Calculated properties

SCAN+rVV10 run on cubic ordered InSb0.25As0.75 (No. 221) finished: calculated bandgap energy = 0.00 eV